{"formula": "SiP", "case": "sheet, two layers, parallel, P over Si", "xc": "vdW-DF3-opt2", "E_vac − E_VBM [eV]": 5.63}
{"formula": "SnHgSe2", "case": "nanosheet, two layers, turned 180°, Se over Sn", "xc": "rVV10", "remark": "doubtful", "E_vac − E_VBM [eV]": 4.70}
{"formula": "Sb2SSe2", "case": "nanosheet, two layers, parallel, Se over S", "xc": "DFT-LDA", "E_vac − E_VBM [eV]": 5.29}
{"formula": "NiO2", "case": "nanosheet, two layers, turned 180°, O over Ni", "xc": "HISS", "E_vac − E_VBM [eV]": 10.48}
{"formula": "BSe", "case": "sheet", "xc": "N12-SX", "E_vac − E_VBM [eV]": 6.01}
{"formula": "CrSCl", "case": "sheet", "xc": "r2SCAN+rVV10+SOC", "remark": "doubtful", "E_vac − E_VBM [eV]": 6.98}
{"formula": "PbAt2", "case": "nanosheet, two layers, parallel, At over Pb", "xc": "r2SCAN+rVV10+SOC", "E_vac − E_VBM [eV]": 5.22}
{"formula": "PbSnSe2", "case": "nanosheet", "xc": "r2SCAN+rVV10", "remark": "doubtful", "E_vac − E_VBM [eV]": 5.95}
{"formula": "CaMgSbI", "case": "nanosheet", "xc": "r²SCAN", "E_vac − E_VBM [eV]": 5.43}
{"formula": "CdBr2", "case": "nanosheet, two layers, turned 180°, Br over Cd", "xc": "PBEsol+D3", "E_vac − E_VBM [eV]": 7.32}
{"formula": "PbZnSeTe", "case": "nanosheet, two layers, turned 180°, Se over Te", "xc": "rVV10", "remark": "doubtful", "E_vac − E_VBM [eV]": 5.37}
{"formula": "WSTe", "case": "nanosheet, two layers, turned 180°, S over Te", "xc": "rev-vdW-DF2", "remark": "doubtful", "E_vac − E_VBM [eV]": 3.33}
{"formula": "Po3Bi2", "case": "nanosheet", "xc": "rev-vdW-DF2", "E_vac − E_VBM [eV]": 5.10}
{"formula": "Sb2S2Te", "case": "nanosheet, two layers, parallel, S over Sb", "xc": "HSE06+D3", "E_vac − E_VBM [eV]": 6.20}
{"formula": "SrH2S2", "case": "nanosheet, two layers, turned 180°, H over H", "xc": "DFT-LDA", "E_vac − E_VBM [eV]": 5.30}
{"formula": "GaAlSeS", "case": "nanosheet, two layers, turned 180°, Se over S", "xc": "r2SCAN-L", "remark": "doubtful", "E_vac − E_VBM [eV]": 5.08}